With harmonic transition-state theory on RPBE//rev-vdW-DF2, we obtain for the reaction CuI* + Al* → AlI* + Cu* on Al/Cu-terminated η2-CuAl(001) (axes b < c < a) a 200 °C forward rate constant per site at unit coverages, log10(k/s⁻¹) of 5.1, a 300 °C forward rate constant per site at unit coverages, log10(k/s⁻¹) of 6.4, a 400 °C forward rate constant per site at unit coverages, log10(k/s⁻¹) of 7.3 and a base-10 logarithm of the per-site reverse rate constant in s⁻¹ at 300 °C and unit coverages of 10.3. Calculations on the reaction HI* → H* + I* on Si-terminated tetragonal WSi₂(112) precovered with 6.4 I per nm² (1.24 nm² cell) with harmonic transition-state theory on rev-vdW-DF2 (remark: this method missed its lab check on clean surfaces' barriers; the surface itself rearranges) yield a log10 of the forward rate constant in s⁻¹ at 200 °C of 6.7, a log10 of the forward rate constant in s⁻¹ at 300 °C of 7.7, a log10 of the forward rate constant in s⁻¹ at 400 °C of 8.4, a base-10 logarithm of the per-site reverse rate constant in s⁻¹ at 300 °C and unit coverages of 1.0 and a log10 of the reactive uptake coefficient at 300 °C, excluding site blocking by the layer of -4.7. Calculations on the reaction Ni(tmeda)Cl2* → NiCl2* + tmeda* on Ni/Si-terminated NiSi(111) precovered with 3.9 I per nm² (1.54 nm² cell, tmeda: tetramethylethylenediamine) with harmonic transition-state theory on r2SCAN+rVV10//rev-vdW-DF2 (remark: the same calculation in rev-vdW-DF2 missed its lab check on clean surfaces' barriers; the path may rise further; only an estimate, as no saddle converged; may be too fast, as any rise to the separated fragments isn't counted; may be bound too weakly, as this method favours another spin) yield a log10 of the forward rate constant in s⁻¹ at 200 °C of 8.0, a log10 of the forward rate constant in s⁻¹ at 300 °C of 8.7 and a log10 of the forward rate constant in s⁻¹ at 400 °C of 9.1. With harmonic transition-state theory on optB88-vdW//rev-vdW-DF2, we obtain for the reaction Ni(dmap)* → Ni* + dmap* on Al-terminated NiAl(100) (dmap: 1-dimethylamino-2-propoxide) (remark: the same calculation in rev-vdW-DF2 missed its lab check on barriers) a log10 of the forward rate constant in s⁻¹ at 200 °C of 6.9, a log10 of the forward rate constant in s⁻¹ at 300 °C of 8.1, a log10 of the forward rate constant in s⁻¹ at 400 °C of 8.8 and a base-10 logarithm of the per-site reverse rate constant in s⁻¹ at 300 °C and unit coverages of 9.3. Calculations on scission of surface-bound SiCl(CH₃)₃ into surface-bound SiCl(CH₃)₂ and CH₃ on Ni(111) with harmonic transition-state theory on optB88-vdW//rev-vdW-DF2 (remark: the same calculation in rev-vdW-DF2 missed its lab check on barriers; a lower path, on which other bonds change too, may exist) yield a log10 of the forward rate constant in s⁻¹ at 200 °C of -4.3, a log10 of the forward rate constant in s⁻¹ at 300 °C of -1.6, a log10 of the forward rate constant in s⁻¹ at 400 °C of 0.4, a base-10 logarithm of the per-site reverse rate constant in s⁻¹ at 300 °C and unit coverages of -4.6 and a common logarithm of the reaction probability per molecule striking the surface from the gas at 300 °C of -11.8. With harmonic transition-state theory on rev-vdW-DF2, we obtain for dissociation of adsorbed Rh(CH₂CHCH₂)(CO)₂ into Rh(CH₂CHCH)(CO)₂* and H* on the Al/Rh-terminated (110) surface of RhAl at a H precoverage of 7.9 nm⁻² (1.01 nm² cell) (remark: this method missed its lab check on clean surfaces' barriers; may be too fast, as any rise to the separated fragments isn't counted) a log10 of the forward rate constant in s⁻¹ at 200 °C of -3.9, a log10 of the forward rate constant in s⁻¹ at 300 °C of -0.8, a log10 of the forward rate constant in s⁻¹ at 400 °C of 1.3 and a log10 of the reactive uptake coefficient at 300 °C, excluding site blocking by the layer of -0.7. With harmonic transition-state theory on optB88-vdW//rev-vdW-DF2, we obtain for *NH₂N → *NHN + *H over Pt(111) (remark: the same calculation in rev-vdW-DF2 missed its lab check on barriers) a log10 of the forward rate constant in s⁻¹ at 200 °C of 6.2, a log10 of the forward rate constant in s⁻¹ at 300 °C of 7.4, a log10 of the forward rate constant in s⁻¹ at 400 °C of 8.3 and a base-10 logarithm of the per-site reverse rate constant in s⁻¹ at 300 °C and unit coverages of 6.9. Calculations on CH₃OH* dissociation into CH₃O* + H* on the Mo(110) surface at an acac coverage of 2.3 nm⁻² (1.75 nm² cell, acac: acetylacetonate) with harmonic transition-state theory on RPBE//rev-vdW-DF2 (remark: the layer has a lower arrangement that the search missed; the barrier may be too high, as the path starts above the reactants' lowest state) yield a log10 of the forward rate constant in s⁻¹ at 200 °C of 9.2, a log10 of the forward rate constant in s⁻¹ at 300 °C of 9.9, a log10 of the forward rate constant in s⁻¹ at 400 °C of 10.5 and a base-10 logarithm of the per-site reverse rate constant in s⁻¹ at 300 °C and unit coverages of 0.2. Calculations on the decomposition of adsorbed AlCp(N(CH₃)₂)2 to adsorbed AlCp(N(CH₃)₂) and adsorbed N(CH₃)₂ on the Al/Ir-terminated (110) surface of IrAl with harmonic transition-state theory on RPBE//rev-vdW-DF2 (remark: an adsorbate's ring lies on the surface, and has nearly left its metal) yield a log10 of the forward rate constant in s⁻¹ at 200 °C of 2.0, a log10 of the forward rate constant in s⁻¹ at 300 °C of 4.0, a log10 of the forward rate constant in s⁻¹ at 400 °C of 5.4 and a base-10 logarithm of the per-site reverse rate constant in s⁻¹ at 300 °C and unit coverages of 2.5. Calculations on the reaction Rh(MeCp)(chd)* → Rh(chd)* + (MeCp)* on Rh(211) (chd: 1,3-cyclohexadiene) with harmonic transition-state theory on rev-vdW-DF2 (remark: this method missed its lab check on barriers; an adsorbate's ring lies on the surface, and has nearly left its metal; no saddle, as the path falls straight to the products) yield a log10 of the forward rate constant in s⁻¹ at 200 °C of 12.2, a log10 of the forward rate constant in s⁻¹ at 300 °C of 12.4 and a log10 of the forward rate constant in s⁻¹ at 400 °C of 12.5. Calculations on the reaction AlH3(N(CH3)3)* → AlH3* + N(CH3)3* on Al/Sc-terminated Al3Sc(111) precovered with 3.0 (Cp) per nm² (2.03 nm² cell) with harmonic transition-state theory on optB88-vdW//rev-vdW-DF2 (remark: the same calculation in rev-vdW-DF2 missed its lab check on clean surfaces' barriers; the surface itself rearranges; may include a further rebuilding of the surface; no saddle was found on the path; may be too fast, as any rise to the separated fragments isn't counted) yield a log10 of the forward rate constant in s⁻¹ at 200 °C of 7.1, a log10 of the forward rate constant in s⁻¹ at 300 °C of 8.3 and a log10 of the forward rate constant in s⁻¹ at 400 °C of 9.2. Calculations on the reaction AlH3(N(CH3)3)* → AlH3* + N(CH3)3* on Al-terminated Al3Ti(110) precovered with 17.1 Al per nm² (1.4 nm² cell) with harmonic transition-state theory on optB88-vdW//rev-vdW-DF2 (remark: the same calculation in rev-vdW-DF2 missed its lab check on clean surfaces' barriers; may be too fast, as any rise to the separated fragments isn't counted) yield a log10 of the forward rate constant in s⁻¹ at 200 °C of 6.0, a log10 of the forward rate constant in s⁻¹ at 300 °C of 7.3, a log10 of the forward rate constant in s⁻¹ at 400 °C of 8.2 and a common logarithm of the reaction probability per molecule striking the surface from the gas at 300 °C of -3.2. With harmonic transition-state theory on rev-vdW-DF2, we obtain for the reaction Ru(C6H6)(tmm)* → Ru(tmm)* + C6H6* on Ru(0001) precovered with 3.1 tmm per nm² (1.59 nm² cell, tmm: trimethylenemethane) (remark: this method missed its lab check on clean surfaces' barriers; no saddle, and the path may rise further; may be too fast, as any rise to the separated fragments isn't counted) a log10 of the forward rate constant in s⁻¹ at 200 °C of -36.6, a log10 of the forward rate constant in s⁻¹ at 300 °C of -28.3, a log10 of the forward rate constant in s⁻¹ at 400 °C of -22.4 and a log10 of the reactive uptake coefficient at 300 °C, excluding site blocking by the layer of -40.9. Calculations on the reaction SiCl4* → SiCl3* + Cl* on Si-terminated IrSi(011) (axes b < a < c) precovered with 3.8 PF3 per nm² (1.57 nm² cell) with harmonic transition-state theory on r2SCAN+rVV10//rev-vdW-DF2 (remark: the same calculation in rev-vdW-DF2 missed its lab check on clean surfaces' barriers; may be too fast, as any rise to the separated fragments isn't counted) yield a log10 of the forward rate constant in s⁻¹ at 200 °C of -4.0, a log10 of the forward rate constant in s⁻¹ at 300 °C of -1.2, a log10 of the forward rate constant in s⁻¹ at 400 °C of 0.8 and a log10 of the reactive uptake coefficient at 300 °C, excluding site blocking by the layer of -13.0. Calculations on hydrogen loss from adsorbed SiH₃N(CH₃)₂ (SiH₃N(CH₃)₂* → SiH₂N(CH₃)₂* + H*) on the Si-terminated C54-TiSi₂(111) slab carrying 8.8 preadsorbed CH₃/nm² (1.36 nm² cell) with harmonic transition-state theory on rev-vdW-DF2 (remark: this method missed its lab check on clean surfaces' barriers; the surface itself rearranges; an adsorbed state may be short-lived; it may split as it lands; the barrier may be far too high, as the path may not begin at the reactant's lowest pose; the layer rearranges into a higher form than its reference, and a lower one may exist; may include a further rebuilding of the surface; may be too fast, as any rise to the separated fragments isn't counted) yield a log10 of the forward rate constant in s⁻¹ at 200 °C of 0.0, a log10 of the forward rate constant in s⁻¹ at 300 °C of 1.9 and a log10 of the forward rate constant in s⁻¹ at 400 °C of 3.3. With harmonic transition-state theory on rev-vdW-DF2, we obtain for the surface reaction CH₃CH₂OH_ads → CH₃CHOH_ads + H_ads on Ir(111) with 7.8 × 10¹⁴ cm⁻² of preadsorbed Cl (1.03 nm² cell) (remark: this method missed its lab check on clean surfaces' barriers; the layer rearranges into a higher form than its reference, and a lower one may exist; the search may have missed a lower arrangement of the layer; the barrier may be too low, as DFT didn't follow the whole path) a log10 of the forward rate constant in s⁻¹ at 200 °C of 3.5, a log10 of the forward rate constant in s⁻¹ at 300 °C of 5.1 and a log10 of the forward rate constant in s⁻¹ at 400 °C of 6.2. With harmonic transition-state theory on RPBE//rev-vdW-DF2, we obtain for the reaction Ni(tmeda)* → Ni(CH3N(CH2)CH2CH2N(CH3)CH3)* + H* on Al-terminated Ni2Al3(10-11) (tmeda: tetramethylethylenediamine) a log10 of the forward rate constant in s⁻¹ at 200 °C of -1.2, a log10 of the forward rate constant in s⁻¹ at 300 °C of 1.2, a log10 of the forward rate constant in s⁻¹ at 400 °C of 2.9 and a base-10 logarithm of the per-site reverse rate constant in s⁻¹ at 300 °C and unit coverages of -1.2. With harmonic transition-state theory on RPBE//rev-vdW-DF2, we obtain for the reaction SiHI3* → SiI3* + H* on Co/Si-terminated CoSi2(110) (remark: it probably has a faster way to split; the saddle is mainly another motion than the bond's breaking; the reactant is unbound in this method, so this means little) a log10 of the forward rate constant in s⁻¹ at 200 °C of 13.0, a log10 of the forward rate constant in s⁻¹ at 300 °C of 13.1 and a log10 of the forward rate constant in s⁻¹ at 400 °C of 13.1. With harmonic transition-state theory on optB88-vdW//rev-vdW-DF2, we obtain for the reaction Rh(CH2CHCH2)(CO)* → Rh(CH2CHCH2)* + CO* on Si-terminated MnP-type RhSi(011) (axes b < a < c) precovered with 6.3 Cl per nm² (1.58 nm² cell) (remark: the same calculation in rev-vdW-DF2 missed its lab check on clean surfaces' barriers; the barrier may be far too high, as the path may not begin at the reactant's lowest pose) a log10 of the forward rate constant in s⁻¹ at 200 °C of 2.9, a log10 of the forward rate constant in s⁻¹ at 300 °C of 4.7, a log10 of the forward rate constant in s⁻¹ at 400 °C of 6.0 and a base-10 logarithm of the per-site reverse rate constant in s⁻¹ at 300 °C and unit coverages of 2.4. Calculations on Br loss from MoBr₄* to give MoBr₃* and Br* on the Si-terminated (112) facet of tetragonal-phase MoSi₂ already carrying 5.6 I adatoms per nm² (1.24 nm² cell) with harmonic transition-state theory on rev-vdW-DF2 (remark: this method missed its lab check on clean surfaces' barriers; the surface itself rearranges; the layer rearranges into a higher form than its reference, and a lower one may exist; the search may have missed a lower arrangement of the layer; may be too fast, as any rise to the separated fragments isn't counted) yield a log10 of the forward rate constant in s⁻¹ at 200 °C of 3.0, a log10 of the forward rate constant in s⁻¹ at 300 °C of 4.6, a log10 of the forward rate constant in s⁻¹ at 400 °C of 5.8 and a log10 of the reactive uptake coefficient at 300 °C, excluding site blocking by the layer of -11.9. Calculations on the formation of iPr-amd* and SiH₃* from SiH₃N(C(CH₃)(NCH(CH₃)₂))(CH(CH₃)₂)* on the (0001) surface of cobalt (iPr-amd: N,N'-diisopropylacetamidinate) with harmonic transition-state theory on optB88-vdW//rev-vdW-DF2 (remark: the same calculation in rev-vdW-DF2 missed its lab check on barriers; a lower, chelated state may have been missed; the path may rise further; it probably has a faster way to split; only an estimate, as no saddle converged; further bonds break past the saddle) yield a log10 of the forward rate constant in s⁻¹ at 200 °C of 7.9, a log10 of the forward rate constant in s⁻¹ at 300 °C of 8.4 and a log10 of the forward rate constant in s⁻¹ at 400 °C of 8.8. Calculations on the reaction Ti(N(CH3)2)* + H* → Ti* + HN(CH3)2* on Si/Ti-terminated Ti5Si3(0001) with harmonic transition-state theory on optB88-vdW//rev-vdW-DF2 (remark: the same calculation in rev-vdW-DF2 missed its lab check on barriers; the program warned about an electronic state; the saddle is only one stage's, and another may be higher; DFT didn't follow the whole path) yield a 200 °C forward rate constant per site at unit coverages, log10(k/s⁻¹) of -8.2, a 300 °C forward rate constant per site at unit coverages, log10(k/s⁻¹) of -4.3, a 400 °C forward rate constant per site at unit coverages, log10(k/s⁻¹) of -1.7 and a base-10 logarithm of the per-site reverse rate constant in s⁻¹ at 300 °C and unit coverages of 10.2. With harmonic transition-state theory on r2SCAN+rVV10//rev-vdW-DF2, we obtain for the reaction CH2CCHC(CH)O* → CH2CCHCO* + CH* on Al/Ru-terminated RuAl(110) (remark: the same calculation in rev-vdW-DF2 missed its lab check on barriers; the slab's lower magnetic state isn't used) a log10 of the forward rate constant in s⁻¹ at 200 °C of 9.3, a log10 of the forward rate constant in s⁻¹ at 300 °C of 10.0, a log10 of the forward rate constant in s⁻¹ at 400 °C of 10.5 and a base-10 logarithm of the per-site reverse rate constant in s⁻¹ at 300 °C and unit coverages of 3.7. Calculations on the reaction Cu(hfac)(cod)* → Cu(cyclo[CCH2CH2CHCHCH2CH2CH])(hfac)* + H* on Al-terminated θ-CuAl2(001) (cod: 1,5-cyclooctadiene, hfac: hexafluoroacetylacetonate) with harmonic transition-state theory on RPBE//rev-vdW-DF2 (remark: a bond is so stretched that an adsorbate may be little more than its pieces; a lower path, on which other bonds change too, may exist; it probably has a faster way to split) yield a log10 of the forward rate constant in s⁻¹ at 200 °C of -1.8, a log10 of the forward rate constant in s⁻¹ at 300 °C of 0.7 and a log10 of the forward rate constant in s⁻¹ at 400 °C of 2.5.